Calculated properties

At the optB88-vdW//rev-vdW-DF2 level, the reaction MoO2(acac)2* + O* → MoO2(CH3C(O)CHC(CH2)O)(acac)* + OH* on Mo(321) (acac: acetylacetonate) (remark: this method puts whole depositions too far uphill) shows a reaction energy (each species adsorbed separately) of -0.51 eV.
At the r²SCAN on r²SCAN+rVV10 geometries level, the reaction Zn-O + H2O → Zn-OH + H-O of one molecule with one Zn-O bond in amorphous ZnSnO3 (at one 2.06 Å bond picked as typical, with the attacked Zn bonded to 4 O, and the leaving O to 3 Zn and 1 Sn at angles of 86°, 109° and 118° to the bond) (remark: the same calculation in r2SCAN+rVV10 missed its lab check on reaction energies; a learned potential made the glass; other bonds change too; the search is unsure in glasses with a metal) shows a reaction energy (from the free gas and the empty glass, negative if favourable) of 0.88 eV.
According to rev-vdW-DF2, the elementary step *SiHCl → *SiH + *Cl on the Ni/Si-terminated (010) facet of NiSi in the cell setting with b < a < c (remark: not checked against measurements) has a reaction energy (each species adsorbed separately) of -0.18 eV.
According to RPBE//r²SCAN+rVV10, the etch step (*Si)2(*SiH)Si• + SF4(g) → (*Si)2(*SiH)SiF + SF3(g) (the dangling bond taking F from SF4) on (2×1)-reconstructed Si(100) surface with each dimer atom capped by a single H (1.18 nm² cell) (remark: not checked against measurements; a structure isn't fully relaxed) has a reaction energy (from the separated reactants to the separated products) of -1.76 eV and a desorption energy of the gaseous product of -0.68 eV.
According to rev-vdW-DF2, the reaction Ru(dmbd)(CO)3* → Ru(dmbd)(CO)2* + CO* on Ru(10-15) (dmbd: 2,3-dimethylbutadiene) (remark: this method puts whole depositions too far uphill; a bond is so stretched that an adsorbate may be little more than its pieces) has a reaction energy (each species adsorbed separately) of -1.10 eV.
According to rev-vdW-DF2//r²SCAN+rVV10, the etch step (*Si)SiF3 + F(g) → *Si• + SiF4(g) (F• breaking the last Si-Si back bond; once the site has reacted with 2 F2) on Si0.5Ge0.5(100)-(2×1) surface, each dimer atom capped by one F (at a site where one Si atom starts bonded to F at 1.56, F at 1.58, F at 1.59, Si at 2.34 Å, 1.22 nm² cell) (remark: not checked against measurements; its electronic state is in doubt; one random arrangement of the alloy) has a reaction energy (from the separated reactants to the adsorbed products, before desorption) of -4.84 eV and a desorption energy of the gaseous product of 0.38 eV.
At the r²SCAN+rVV10//rev-vdW-DF2 level, the reaction H2O* + Cl* → HCl* + OH* on Al-terminated Ni2Al3(10-11) (remark: not checked against measurements) shows a reaction energy (each species adsorbed separately) of 0.79 eV.
At the RPBE//rev-vdW-DF2 level, SiH2Cl2* → SiH2Cl* + Cl* on CoSi2(111), Si-terminated, 1.8 PF3 nm⁻² precoverage (1.12 nm² cell) (remark: not checked against measurements) shows a reaction energy (each species adsorbed separately) of -0.30 eV.